DFT results

## β-phase Si3N4 (0001) surface functionalized with NH2 at 6.0 groups/nm² and NH at 6.0 groups/nm², etch step (*N)2(*NH)Si(OH) + HCl(g) → (*N)2(*NH)SiCl + H2O(g) (HCl replacing OH), simulation cell of 1.50 nm²
r²SCAN+rVV10 results
highest occupied level of the slab (before the step, relative to vacuum): -4.49 eV
lowest unoccupied level of the slab (before the step, relative to vacuum): -0.58 eV
change in the cell's outward dipole (at the transition state, from the surface before the step): -0.21 e Å

## H-terminated Si(111) (one H per top Si atom) with 5.2 HF per nm² adsorbed, surface area of 1.15 nm² per cell
r²SCAN+rVV10 results
remark: a rebuilt layer, which a real surface needn't reach; this method missed its lab check on level shifts
highest occupied level of the slab (relative to vacuum): -5.79 eV
lowest unoccupied level of the slab (relative to vacuum): -4.34 eV

## amorphous Al2O3 with 7.2×10¹⁴ OH/cm², full inhibitor layer of CF3COOH (bound by CF3COOH + OH* → C2O2F3* + H2O), A = 1.11 nm², θ = 3.6 molecules nm⁻²
r²SCAN+rVV10 results
remark: one patch of a glass that a learned potential made; the slab has a lower form
highest occupied level of the slab (relative to vacuum): -8.15 eV
lowest unoccupied level of the slab (relative to vacuum): -3.46 eV

## α-cristobalite SiO2(101) with 4.9 single silanols per nm², etch step (*O)Si(OH)3 + HCOOH(g) → *OH + Si(OCHO)(OH)3(g) (HCOOH breaking the last Si-O back bond; once the site has reacted with 2 H2O), 1.63 nm² cell
r²SCAN+rVV10 results
highest occupied level of the slab (before the step, relative to vacuum): -8.26 eV
lowest unoccupied level of the slab (before the step, relative to vacuum): -1.62 eV
change in the cell's outward dipole (at the transition state, from the surface before the step): -0.07 e Å